Computed values

pristine Co(0001), surface Co atom (bonded to 9 Co, and to O and C of the adsorbate; level with the adsorbate-free surface's top heavy atom; one of 2 alike) beside reacted Mo(CO)6 (split into C5MoO5 (on Co) and CO (on Co)), coverage 1.19 per nm² by r²SCAN+rVV10 (remark: other products may be lower) => shortest bond length Co-Co 2.42 Å, longest bond length Co-Co 2.53 Å, bond length Co-O (to the adsorbate) 2.13 Å, bond length Co-C (to the adsorbate) 2.30 Å